DFT results

| crystal | case | theory | remark | trap energy E$_{T}$ − E$_{V}$ for the +1/0 transition, with E$_{V}$ of 4H-SiC [eV] |
|---|---|---|---|---|
| H interstitial near the SiO$_{2}$/4H-SiC(1$\bar{1}$00) interface | depth of 1.8 Å in amorphous SiO$_{2}$ from interface 2, 1 O neighbor(s) in charge state +1, 1 C neighbor(s) in charge state -1 | TASK | one site in one model; the H stays a proton, with its electrons on the stack's own atoms; the same calculation in HSE06 missed its lab check | 0.17 |